crystal; symmetry; system; functional; surface energy γ [J/m^2]
AcBrO(100) slab; P4/nmm; slab thickness = 8.5 Å; r²SCAN+D3(BJ)-ATM; 0.8
Sb2Sr2Te(101) slab; I4/mmm; slab thickness = 8.3 Å; r²SCAN+SOC; 0.4